CsNiO2 [No. 191] / r2SCAN+U / cell volume per atom 19.8 A^3/atom
Ag2CdTiTe4 [No. 121], temperature: 300, bands: hse06, carriers: holes, doping: 19 / r2SCAN's bands fitted to HSE06's (with spin-orbit coupling) / HSE06+SOC band gap of the bands used 0.94 eV
Mg3CdTe4 [P-43m] / r2SCAN+rVV10 / magnetic moment per atom 0.00 μ_B/atom
Co4Be3Al [Im-3m] / r2SCAN / formation enthalpy -0.20 eV atom⁻¹
TaAlC2 [No. 122] / r2SCAN / calculated Eg (direct) 0.80 eV
CaCeCu2O4 [No. 12] / r2SCAN+U / shear modulus G 30 GPa / Young's modulus 81 GPa
Rb4LiSn8TeI3Cl16 [No. 1] / HSEsol / formation enthalpy -1.23 eV atom⁻¹
CrSi2O5 [Pnma] / r2SCAN / largest atom-resolved magnetic moment 2.89 μ_B / saturation magnetic polarisation Js 0.00 T / magnetic energy difference ΔE = E_other − EFM (lowest-energy other order) -181 meV per magnetic atom
YCuO3 [No. 62] / r2SCAN+U / largest atom-resolved magnetic moment 0.85 μ_B / saturation magnetic polarisation Js 0.00 T
C8H8BNF2 [No. 4] / r2SCAN+D4 / bulk modulus B0 11 GPa
Ca5Ga6O14 [No. 36], (221) surface plane / r2SCAN / surface energy per unit area 1.22 J m-2
ZrTaB4 [No. 71], (112) surface plane / r2SCAN / surface energy per unit area 2.24 J m-2